Calculated properties

Calculations on a neutral lattice vacancy in Cu (27-atom simulation cell) with PBE+D3 yield a density of states within about 0.4 eV of the Fermi level of 0.271 states/eV per atom.

With PBE+D3(BJ), we obtain for a neutral sulfur antisite on the molybdenum site in TaMoS₄ (P3̄m1) (36-atom simulation cell) (remark: doubtful) a density of states within about 0.4 eV of the Fermi level of 0.427 states/eV per atom.

Calculations on the (0001) quartz-type GeO₂ surface (film thickness 9.6 Å) with GGA-PBEsol yield an electron affinity of 5.1 eV.

With DFT-LDA, we obtain for the (101) surface of Fe2B (I4/mcm) (8.0 Å film) (remark: doubtful: it includes the strain energy of another functional's geometry) a surface energy of 3.4 J/m².

When Ta2N (P63/mmc) is measured, the Young's modulus is 350 GPa (as-sputtered, less dense than annealed film, on sapphire, nanoindentation). Calculations on beta-Ta₂N with PET-MAD-S 1.6 (machine-learned potential) yield a shear modulus (Hill average) of 113.7 GPa, a Young's modulus (Hill average) of 294.7 GPa, an elastic constant C11 of 370.4 GPa, an elastic constant C12 of 142.0 GPa, an elastic constant C13 of 198.1 GPa and an elastic constant C33 of 348.9 GPa.

Calculations on the (11-20) surface of Au2CuSn3 (R-3c) (7.4 Å film) with GGA-PBEsol yield a surface energy of 0.8 J/m².

Calculations on a silver-for-magnesium substitution (site 3 of 3) in ordered Mg₀.₇₅Zn₀.₂₅F₂ (Pmmm) (on 1 of 9 sublattice sites) with GGA-PBE yield a lattice constant a of 3.175 Å, a lattice constant b of 6.705 Å, a lattice constant c of 6.702 Å, a mean distance from the doped site to its 6 nearest neighbours of 2.215 Å and a change in volume per atom of 2.699 %.

Calculations on the (110) surface of Si2SnGe (P4/mmm) (10.9 Å film) with GGA-PBEsol (remark: doubtful: it includes the strain energy of another functional's geometry) yield a surface energy of 0.5 J/m².

With r²SCAN, we obtain for the (010) surface of PtNiSi2 (Pmc21) (5.9 Å film) a density of states within about 0.2 eV of the Fermi level of 0.617 states/eV per atom.

Calculations on a nanosheet of MoSSe (Pm) (1-layer) with PBE+D3(BJ) yield a cleavage energy of 0.6 J/m².

With PET-OMAD-S (machine-learned potential), we obtain for TaV2Nb3N6 (P-62m) (remark: without LO-TO splitting) a highest zone-center phonon frequency of 651 cm⁻¹.

With GGA-PBE, we obtain for the (110) rock-salt LaSb surface (film thickness 4.6 Å) an electron affinity of 3.2 eV.

Calculations on a sheet of Pb2SnO3 (P21/m) (1 layer) with DFT-LDA yield an electron affinity of 2.2 eV.

With GGA-PBE, we obtain for an aluminum-for-silicon substitution in ordered Si₀.₅Ge₀.₅ (P3m1) (on 1 of 18 sublattice sites) (remark: doubtful) a substitution energy of 0.2 eV.

With GGA-PBEsol, we obtain for the (100) PbPd₂As₂ surface (P4/nmm) (film thickness 8.8 Å) a density of states within about 0.2 eV of the Fermi level of 0.548 states/eV per atom.

With PET-OMat-S+D3(BJ) (machine-learned potential), we obtain for a neutral Be vacancy in BeBr2 (Ibam) (30-atom cell, Be-rich) a formation energy of 4.3 eV.